r2SCAN+SOC predicts that the (110) surface of TaMoN in No. 129 (4.3 Å film) has a surface energy σ of 2.4 J/m2. DFT-r2SCAN predicts that the (112̄0) surface of MgHg₂Zn₂Te₅ in No. 160 (4.5 Å film) has a surface energy σ of 0.2 J/m2. optB88-vdW predicts that the (110) surface of Zr5TiZn4 in P4/mmm (4.6 Å film) (remark: doubtful: it includes the strain energy of another functional's geometry) has a surface energy σ of 1.7 J/m2. DFT-HSE06 predicts that the (110) surface of Ti2GeO6 in C2/c (7.7 Å film) (remark: doubtful: it includes the strain energy of another functional's geometry) has a surface energy σ of 0.3 J/m2. DFT-r2SCAN gives the (0001) surface of Ta₃W₄Mo₂ in No. 164 (16.5 Å film) a surface energy σ of 3.5 J/m2. DFT-HSE06 predicts that the (010) surface of MgCd₃S₂Te₂ in No. 8 (6.5 Å film) has a surface energy σ of 0.3 J/m2. DFT-r2SCAN gives the (11-20) surface of MgSc2Se in R-3m (5.4 Å film) a surface energy σ of 1.0 J/m2. optB88-vdW gives the (112̄0) surface of CoPtNiSi₃ in No. 160 (3.7 Å film) (remark: doubtful: it includes the strain energy of another functional's geometry) a surface energy σ of 1.7 J/m2. SevenNet-0 (machine-learned potential) gives the (112̄0) surface of CoPdNi₂ in No. 187 (7.7 Å film) a surface energy σ of 1.7 J/m2. DFT-HSE06 predicts that the (110) surface of Mg₂SeTe in No. 122 (13.1 Å film) has a surface energy σ of 0.4 J/m2. DFT-PBEsol predicts that the (010) surface of TiNiSi-type MnCoGe (5.6 Å film) has a surface energy σ of 2.2 J/m2. PET-MAD-S 1.6 (machine-learned potential) predicts that the (100) surface of ZrIr₂In in No. 139 (6.4 Å film) has a surface energy σ of 2.0 J/m2. DFT-r2SCAN predicts that the (010) surface of beta-sodium metagallate (3.6 Å film) has a surface energy σ of 1.2 J/m2. r2SCAN+rVV10 predicts that the (101̄0) surface of Y₂Ni₃Cu in No. 194 (8.8 Å film) has a surface energy σ of 1.6 J/m2. r2SCAN+D3(BJ) predicts that the (110) surface of ZrCu₂Zn in No. 225 (6.5 Å film) has a surface energy σ of 2.2 J/m2. DFT-r2SCAN gives the (001) surface of nickel metasilicate (NiSiO₃) in No. 15 (7.3 Å film) (remark: doubtful: the cells may differ in a second way, such as a distortion that only some of them made, so their differences needn't come from the stated change) a surface energy σ of 1.4 J/m2.